r²SCAN gives SrIr2B2 [Fddd] a bulk modulus K of 178 GPa.